Simulation summary

Q: What does DFT-r2SCAN give for orthorhombic CaGa2S4 (Cccm, #66)?
A: The electron DOS mass is 0.60 m_0, the smallest principal value of the conduction-band effective mass tensor is 0.36 m_0, the largest principal value of the conduction-band effective mass tensor is 0.82 m_0, the energy of the next band above the CBM at the same k-point, relative to the CBM is 1.06 eV, the hole density-of-states effective mass is 1.89 m_0 and the lowest hole effective mass in any crystal direction is 0.51 m_0.

Task: estimate the DFT-r2SCAN result for tetragonal InPS4 (I-4, #82).
Answer: electron DOS mass 0.48 m_0, lightest-direction m_e* (r2SCAN) 0.46 m_0, largest principal value of the conduction-band effective mass tensor 0.61 m_0, energy of the next band above the CBM at the same k-point, relative to the CBM 0.63 eV, hole density-of-states effective mass 1.63 m_0 and lowest hole effective mass in any crystal direction 0.75 m_0

Q: What does DFT-r2SCAN give for monoclinic CrGeS4Tl (P2/m, #10)?
A: The electron DOS mass is 0.51 m_0, the smallest principal value of the conduction-band effective mass tensor is 0.32 m_0, the largest principal value of the conduction-band effective mass tensor is 0.77 m_0, the energy of the next band above the CBM at the same k-point, relative to the CBM is 1.07 eV, the hole density-of-states effective mass is 1.15 m_0 and the lowest hole effective mass in any crystal direction is 0.41 m_0.

Q: What does r2SCAN+rVV10 give for trigonal CrNaTe2 (P-3m1, #164)?
A: The electron DOS mass is 5.04 m_0, the smallest principal value of the conduction-band effective mass tensor is 0.61 m_0, the energy of the next band above the CBM at the same k-point, relative to the CBM is 0.59 eV, the hole density-of-states effective mass is 1.94 m_0, the lowest hole effective mass in any crystal direction is 0.55 m_0 and the splitting between the top two valence bands at the VBM is 0.00 eV.

Task: estimate the r2SCAN+rVV10 result for tetragonal BiMgNa (P4/nmm, #129).
Answer: electron DOS mass 0.07 m_0, smallest principal value of the conduction-band effective mass tensor 0.07 m_0, largest principal value of the conduction-band effective mass tensor 0.09 m_0, energy of the next band above the CBM at the same k-point, relative to the CBM 0.45 eV, hole density-of-states effective mass 2.22 m_0 and lowest hole effective mass in any crystal direction 0.27 m_0

Task: estimate the DFT-r2SCAN result for RbNaP3 (Fmmm).
Answer: electron DOS mass 0.72 m_0, smallest principal value of the conduction-band effective mass tensor 0.22 m_0, largest principal value of the conduction-band effective mass tensor 1.69 m_0, energy of the next band above the CBM at the same k-point, relative to the CBM 0.88 eV, hole density-of-states effective mass 0.664 m_0 and lowest hole effective mass in any crystal direction 0.456 m_0

Task: estimate the DFT-r2SCAN result for NaSr2SbO (P4/mmm).
Answer: electron DOS mass 0.23 m_0, smallest principal value of the conduction-band effective mass tensor 0.13 m_0, largest principal value of the conduction-band effective mass tensor 0.34 m_0, energy of the next band above the CBM at the same k-point, relative to the CBM 1.46 eV, hole density-of-states effective mass 0.33 m_0 and lowest hole effective mass in any crystal direction 0.09 m_0

Task: estimate the r2SCAN+rVV10 result for CrSeI (Pmmn).
Answer: electron DOS mass 2.71 m_0, smallest principal value of the conduction-band effective mass tensor 0.25 m_0, largest principal value of the conduction-band effective mass tensor 15.87 m_0, energy of the next band above the CBM at the same k-point, relative to the CBM 0.07 eV, hole density-of-states effective mass 0.68 m_0 and lowest hole effective mass in any crystal direction 0.11 m_0